{"formula": "bare cubic TaN(100), distorted", "case": "Ta atom (bonded to 5 Cl, and to N and 2 Ta of the surface) of intact adsorbed TaCl5, coverage 0.65 per nm²", "xc": "PBEsol ΔSCF on r²SCAN+rVV10 geometries", "remark": "not checked against measurements; the thin slab distorts; the surface is metastable, as it has a lower form; the slab is probably too thin, so it may be 0.4 eV off; less sure for a transition metal in a compound", "XPS chemical shift of Ta 4f7/2 vs. Ta bonded to 5 Cl in TaCl5(g) (adsorbate-free surface work function added) [eV]": -6.18}
{"formula": "Ir(111) (clean surface)", "case": "Ta atom (bonded to 4 N, and to Ir of the surface) of intact adsorbed Ta(NtBu)(NEt2)3, adsorbate coverage of 0.63 per nm²", "xc": "PBEsol ΔSCF on r²SCAN+rVV10 geometries", "remark": "not checked against measurements; less sure for a transition metal in a compound", "core-level Ta 4f7/2 binding-energy shift (relative to Ta bonded to 4 N in gaseous Ta(NtBu)(NEt2)3, after adding the adsorbate-free surface's work function) [eV]": 0.78}
{"formula": "W(110) (clean surface)", "case": "Ta atom (bonded to 5 N, and to 3 W of the surface) of intact adsorbed Ta(NMe2)5, adsorbate coverage of 0.88 per nm²", "xc": "RPBE ΔSCF on r²SCAN+rVV10 geometries", "remark": "not checked against measurements; partly dissociated, with a bond stretched by over 18%; at best metastable, as a reacted form is lower; less sure for a transition metal in a compound", "core-level Ta 4f7/2 binding-energy shift (relative to Ta bonded to 5 N in gaseous Ta(NMe2)5, after adding the adsorbate-free surface's work function) [eV]": -0.64}
{"formula": "La2O3(0001) (hexagonal, hydroxylated, 10.0 OH/nm²)", "case": "Ta atom (in C6H18N3Ta; bonded to 3 N, and to 3 O of the surface) of the adsorbed product of the step O-H* + O-Ta(NMe2)4* → (O)2Ta(NMe2)3* + HNMe2 (earlier: Ta(NMe2)5 binds at O-H and loses NMe2 as HNMe2), adsorbate coverage of 0.83 per nm²", "xc": "HSE06 ΔSCF on r²SCAN+rVV10 geometries", "remark": "not checked against measurements; one of several forms of this termination; the surface is metastable, as it has a lower form; the product may have lower forms; a little less sure, as it converged slowly; less sure for a transition metal in a compound", "Ta 4f7/2 BE shift referenced to Ta bonded to 5 N in the free pentakis(dimethylamino)tantalum molecule [eV]": -1.21}
{"formula": "AlN(10-10) slab with each top Al terminated by a single NH2 and each top N by a single H", "case": "Ta atom (in H7N3Ta; bonded to 3 N, and to 2 N of the surface) of the adsorbed product of the step N-H* + N-Ta(NH2)4* → (N)2Ta(NH2)3* + NH3 (earlier: TaCl5 binds at N-H and loses Cl as HCl, then NH3 replaces the grafted group's Cl with NH2, releasing HCl (four times)), adsorbate coverage of 1.08 per nm²", "xc": "r²SCAN ΔSCF on r²SCAN+rVV10 geometries", "remark": "not checked against measurements; one NH2 had gained or lost an atom beforehand, which the equation doesn't show; the product may have lower forms; less sure for a transition metal in a compound", "Ta 4f7/2 binding energy shift relative to Ta bonded to 5 Cl in gas-phase TaCl5 [eV]": -5.43, "initial-state component of the Ta 4f7/2 binding energy shift with respect to Ta coordinated by 5 Cl atoms in gaseous TaCl5 [eV]": -4.56, "screening term in ΔEB(Ta 4f7/2) relative to Ta bound to 5 Cl in TaCl5(g) [eV]": -0.87}
{"formula": "clean monoclinic ZrO2(-111) surface", "case": "Ta atom (bonded to 5 Cl, and to O of the surface) of intact adsorbed TaCl5, adsorbate coverage of 0.75 per nm²", "xc": "HSE06 ΔSCF on r²SCAN+rVV10 geometries", "remark": "not checked against measurements; less sure for a transition metal in a compound", "Ta 4f7/2 binding energy shift relative to Ta bonded to 5 Cl in gas-phase TaCl5 [eV]": -1.82}